DFT results

formula & system & method & remark & result \\
\hline
a-SiO$_{2}$ (4.1 OH/nm²) & reaction Mo(CO)6 → Mo(CO)5* + CO at a full inhibitor layer of (dimethylamino)dimethyl(octyl)silane (bound by SiMe2(nOct)(NMe2) + H* → SiC10H23* + C2H7N; 2.8 per nm²), A = 1.45 nm², P = 10 Pa & transition-state theory on ωB97M-V//r2SCAN+rVV10 & not checked against measurements; a higher saddle may lie on the way; an unconfirmed saddle; one patch of a glass that a learned potential made; the slab has a lower form; with estimated vibrations & Arrhenius activation energy referenced to the adsorbed state at 250 °C 2.59 eV; decadic logarithm of the rate coefficient in s⁻¹ for reaction out of the adsorbed state at 250 °C -12.8; log10 of the reverse rate constant in s⁻¹ at 250 °C 10.6; log10 of the reaction probability at 250 °C -22.3 \\
clean TiN (100) facet & reaction [C2H5S]* + Ru(tmm)(CO)3 → [C2H5S]Ru(tmm)(CO)2* + CO (Ru(tmm)(CO)3 = tricarbonyl(trimethylenemethane)ruthenium) at a full inhibitor layer of diethyl disulfide (bound by Et2S2 → 2 C2H5S*; 2.8 per nm²), less one molecule per cell,, A = 1.78 nm², P = 10 Pa & transition-state theory on optB88-vdW//r2SCAN+rVV10 & not checked against measurements; a higher saddle may lie on the way; from a constrained structure, not a true saddle; with estimated vibrations & Arrhenius activation energy referenced to the adsorbed state at 250 °C 2.59 eV; decadic logarithm of the rate coefficient in s⁻¹ for reaction out of the adsorbed state at 250 °C -11.9; log10 of the reaction probability at 250 °C -20.9 \\